First-principles data

Within rev-vdW-DF2//r2SCAN+rVV10, initially bare RuAl(110), after adsorbing 16.0 Cl per nm² (1.00 nm² cell) (remark: a rebuilt layer, which a real surface needn't reach; r2SCAN+rVV10 missed its lab check on level shifts; r2SCAN+rVV10's magnetism here may be an artefact) is found to have a φ of 6.07 eV and a work function shift with respect to the unmodified surface of 1.14 eV.
Within RPBE on rescaled r2SCAN geometries, a freestanding 1.17 nm thick membrane with (101̄0) surface orientation, made of Al₃Pt₂ in P3̄m1, No. 164 (10-layer slab, Al-terminated on both sides) (remark: this method missed its lab check on elements' work functions) is found to have an electron work function of 3.77 eV.
Within DFT (r2SCAN), a freestanding 0.24 nm thick membrane with (110) surface orientation, made of AlSc in Pm3̄m, No. 221 (number of atomic layers N = 1) (remark: this method missed its lab check on elements' work functions; the relaxation wasn't fully converged; magnetic here, unlike the bulk, perhaps spuriously) is found to have an electron work function of 4.23 eV.
Within DFT (r2SCAN), a freestanding 0.68 nm thick membrane with (112̄0) surface orientation, made of Ru (elemental ruthenium) in P6₃/mmc, No. 194 (thickness: 5 atomic layers, adsorbate: O (ordered, top side only), coverage: 5 atoms/nm²) (remark: this method missed its lab check on elements' work functions; magnetic here, unlike the bulk, perhaps spuriously) is found to have an average work function of the top and bottom surfaces of 4.54 eV.
A free-standing 0.67 nm thick (101) film of Os2Al3 in I4/mmm (11 atomic layers, both faces Al-terminated and cut 0.59 Å above the next Al layer) was studied in PBEsol on rescaled r2SCAN geometries (remark: this method missed its lab check on elements' work functions), where its electron work function equals 3.91 eV.
Within RPBE on rescaled r2SCAN geometries, a freestanding 0.84 nm thick membrane with (101̄0) surface orientation, made of MoP (molybdenum monophosphide) in P6̄m2, No. 187 (asymmetric slab of 6 atomic layers, ordered O adlayer (9.7 atoms/nm²) on the P-terminated top surface) (remark: this method missed its lab check on elements' work functions) is found to have an average work function of the top and bottom surfaces of 5.37 eV.
Within RPBE//r2SCAN+rVV10, the surface formed by adsorbing 10.6 S per nm² on clean NiSi(010) (Miller indices in the Pnma cell whose shortest axis is b) (surface area of 1.13 nm² per cell) (remark: a rebuilt layer, which a real surface needn't reach; the starting surface has a lower form) is found to have a φ of 5.24 eV and a work function shift with respect to the unmodified surface of 0.69 eV.
Within PBEsol on rescaled r2SCAN geometries, a free-standing 1.23 nm thick (11-20) film of Cu2Al3 in P-3m1 (6 atomic layers) (remark: this method missed its lab check on elements' work functions) is found to have an electron work function of 4.52 eV.
an adsorbed layer of OH on Al-terminated NiAl(100) (in-plane cell area 1.0 nm²) was studied in rev-vdW-DF2 (remark: the surface itself rearranges; at best metastable in rev-vdW-DF2), where its WF at 18.1 per nm² equals 3.61 eV and its mean Bader partial charge summed over each adsorbate, at 18.1 adsorbates per square nanometer equals -0.87 e.
Within r2SCAN on rescaled PBEsol geometries, a free-standing wire, 1.34 nm across and running along [0001], of Co (cobalt metal) in P6₃/mmc, No. 194 (periodic cell containing 54 atoms) (remark: this method missed its lab check on elements' work functions) is found to have an electron work function of 4.58 eV.
Within DFT (r2SCAN), a free-standing wire, 0.43 nm across and running along [001], of PdSi (palladium monosilicide) in Pnma, No. 62 (Pd₃Si₃ per period, 6 atoms in total) (remark: this method missed its lab check on elements' work functions; partly reconstructed from the ideal cut; counted from a Fermi level inside its gap) is found to have an electron work function of 4.36 eV.
an adlayer of atomic Si on Al/Cu-terminated θ-CuAl2(101) (1.41 nm² cell) was studied in rev-vdW-DF2 (remark: the surface itself rearranges), where its WF at 12.8 per nm² equals 4.60 eV, its mean Bader partial charge summed over each adsorbate, at 12.8 adsorbates per square nanometer equals -0.29 e, its WF at 14.9 per nm² equals 4.59 eV and its mean Bader partial charge summed over each adsorbate, at 14.9 adsorbates per square nanometer equals -0.24 e.
Within rev-vdW-DF2//r2SCAN+rVV10, the clean TiN(100) surface after uptake of 11.2 I atoms/nm² (surface area of 0.71 nm² per cell) (remark: a rebuilt layer, which a real surface needn't reach) is found to have a φ of 5.62 eV and a work function shift with respect to the unmodified surface of 2.44 eV.
Within RPBE on rescaled r2SCAN geometries, a free-standing wire, 0.58 nm across and running along [100], of PtAl₂ (platinum dialuminide) in Fm3̄m, No. 225 (Al₆Pt₃ per period, 9 atoms in total) (remark: this method missed its lab check on elements' work functions; counted from a Fermi level inside its gap) is found to have an electron work function of 4.19 eV.
Within PBEsol on rescaled r2SCAN geometries, a freestanding 0.48 nm thick membrane with (101̄0) surface orientation, made of Re (rhenium) in P6₃/mmc, No. 194 (4 atomic layers thick, outermost Re layer on each side 0.80 Å from the subsurface layer before relaxation) (remark: this method missed its lab check on elements' work functions) is found to have an electron work function of 4.75 eV.
Within r2SCAN+rVV10, TiSi₂(C54)(001), rearranged from the bare surface, at 3.8 adsorbed I per nm² (surface area of 1.57 nm² per cell) (remark: a rebuilt layer, which a real surface needn't reach; r2SCAN+rVV10's magnetism here may be an artefact) is found to have a φ of 5.05 eV and a work function shift with respect to the unmodified surface of 0.55 eV.
Within rev-vdW-DF2, an ethylcyclopentadienyl (EtCp) adlayer on Rh(100) (in-plane cell area 1.16 nm²) is found to have a WF at 0.9 per nm² of 4.50 eV, a mean Bader partial charge summed over each adsorbate, at 0.9 adsorbates per square nanometer of -0.16 e, a WF at 1.7 per nm² of 4.00 eV, a mean Bader partial charge summed over each adsorbate, at 1.7 adsorbates per square nanometer of -0.25 e, a WF at 2.6 per nm² of 3.77 eV and a mean Bader partial charge summed over each adsorbate, at 2.6 adsorbates per square nanometer of -0.30 e.